First-principles data

With HSE06, we obtain for Al2WMo (space group P4mm) a formation energy of -0.19 eV per atom. With MACE-MPA-0 (machine-learned potential), we obtain for Ag2CdSiSe2Te2 (space group C2) a formation energy of -0.28 eV per atom. With PBEsol, we obtain for TiHf2Zr3Ge2Si (space group Amm2) a formation energy of -0.80 eV per atom. With PBEsol, we obtain for Zr3Pd4Bi3As (space group I222) a formation energy of -0.57 eV per atom. With PBEsol, we obtain for CaSr2 (space group I4/mmm) a formation energy of 0.01 eV per atom. Calculations on AlClIBr (space group P1) with HSE06+D3(BJ) yield a formation energy of -1.39 eV per atom. With PBEsol, we obtain for In3Zr4 (space group P6/mmm) a formation energy of -0.34 eV per atom. Calculations on La3LuS4TeSe (space group P1) with HSE06 yield a formation energy of -2.22 eV per atom. With RPA@r²SCAN, we obtain for Al3NiMo2 (space group R-3m) a formation energy of -0.34 eV per atom. Calculations on B7N4P3 (space group I-4m2) with SCAN+rVV10 yield a formation energy of -0.60 eV per atom. Calculations on PtBaTe (space group P-6m2) with optB86b-vdW yield a formation energy of -1.15 eV per atom. Calculations on Sc4O4I3Br (space group Cm) with LDA (remark: doubtful: it includes the strain energy of another functional's geometry) yield a formation energy of -3.02 eV per atom. Calculations on Ce2O2Te (space group P-3m1) with PBEsol yield a formation energy of -2.77 eV per atom. Calculations on Co4Ni3Ge2 (space group P-3m1) with LDA (remark: doubtful: it includes the strain energy of another functional's geometry) yield a formation energy of -0.14 eV per atom. With r²SCAN, we obtain for Li2MgZnSb2 (space group P-4m2) a formation energy of -0.56 eV per atom. With SCAN+rVV10, we obtain for RhK2O2F (space group P-3m1) a formation energy of -1.89 eV per atom. With SCAN, we obtain for Ru3V (space group Pm-3m) a formation energy of -0.10 eV per atom. Calculations on W2TiMoTe8 (space group P-6m2) with OFR2 (remark: doubtful: it includes the strain energy of another functional's geometry) yield a formation energy of -0.29 eV per atom. Calculations on Cr2SiMoC4 (space group P3m1) with r²SCAN yield a formation energy of 0.26 eV per atom. Calculations on TiSi2C3 (space group P3m1) with PBEsol yield a formation energy of -0.15 eV per atom. Calculations on Pb3GeO (space group Imma) with PBEsol yield a formation energy of -0.23 eV per atom. With PBEsol, we obtain for InScS2 (space group R-3m) a formation energy of -1.36 eV per atom. With RPA@PBEsol, we obtain for NbRh3 (space group Pm-3m) (remark: doubtful: it includes the strain energy of another functional's geometry) a formation energy of -0.55 eV per atom. Calculations on InScSb2Te6 (space group Imm2) with SevenNet-l3i5 (machine-learned potential) yield a formation energy of -0.32 eV per atom. With rev-vdW-DF2, we obtain for HgSnS2 (space group P4/mmm) a formation energy of -0.36 eV per atom. Calculations on Hg2Cd2SeTe3 (space group Pmm2) with r²SCAN yield a formation energy of -0.40 eV per atom. With r²SCAN-L, we obtain for ReWMoS5Te (space group Cm) (remark: doubtful: it includes the strain energy of another functional's geometry) a formation energy of -0.64 eV per atom. Calculations on cubic NbBaO3 with PBEsol yield a formation energy of -2.96 eV per atom. Calculations on GaAlZn2La2 (space group Cm) with LDA yield a formation energy of -0.49 eV per atom. Calculations on RbLaTl2Br6 (space group R3) with r²SCAN yield a formation energy of -1.81 eV per atom. Calculations on Sc2NbB6 (space group P6/mmm) with r²SCAN yield a formation energy of -0.96 eV per atom. With PBEsol, we obtain for AuCuCa2N (space group P4/mmm) a formation energy of -0.62 eV per atom.